{"formula": "Hf2CN (010)", "sg": "#59", "case": "9.2 Å film", "xc": "PET-OMAD-S (machine-learned potential)", "surface energy σ [J m⁻²]": 1.69}
{"formula": "MoCu2Al", "sg": "P4/mmm", "case": "(110) surface, 3.9 Å film", "xc": "GGA-PBE", "surface energy σ [J m⁻²]": 1.49}
{"formula": "Cs2SnBrClI4", "sg": "#107", "case": "neutral Sn_i, 36-atom cell, from the pure elements", "xc": "GGA-PBEsol", "remark": "doubtful", "energy of formation [eV]": -0.09}
{"formula": "1T-HfS2", "sg": "#164", "case": "2D slab, 2 layers", "xc": "HSE06@PBE", "EA [eV]": 4.82}
{"formula": "In3PAsSb", "sg": "Imm2", "case": "(010) surface, 4.4 Å film", "xc": "PBE+D3(BJ)", "remark": "doubtful: it includes the strain energy of another functional's geometry", "surface energy σ [J m⁻²]": 0.54}
{"formula": "ordered GaAs0.6Sb0.4 (010)", "sg": "#8", "case": "6.3 Å film", "xc": "PBE+D3(BJ)", "VBM depth below vacuum [eV]": 4.76}
{"formula": "rock-salt BaO", "case": "neutral V_Ba, 32-atom cell", "xc": "r²SCAN", "mean radial displacement of the defect's first coordination shell (positive outward) [Å]": 0.265, "maximum host-atom displacement [Å]": 0.265}
{"formula": "Ga5As4Sb", "sg": "Cm", "case": "neutral As-on-Ga antisite (site 5 of 5), 30-atom cell, from the pure elements", "xc": "GGA-PBEsol", "energy of formation [eV]": 1.60}
{"formula": "Ga3Al2As4P", "sg": "Cm", "xc": "GFN1-xTB (tight binding)", "bulk elastic modulus [GPa]": 63}
{"formula": "ZrTi4N5", "sg": "Immm", "case": "(001) surface, 15.1 Å film", "xc": "GGA-PBEsol", "surface energy σ [J m⁻²]": 2.91}
{"formula": "NaBaPdH3", "sg": "#194", "case": "Li_Na, 1 in 6", "xc": "GGA-PBE", "substitutional energy [eV]": -0.24}
{"formula": "CuP2 (001)", "sg": "#14", "case": "13.7 Å film", "xc": "GGA-PBE", "remark": "doubtful: it includes the strain energy of another functional's geometry", "surface energy σ [J m⁻²]": 1.16}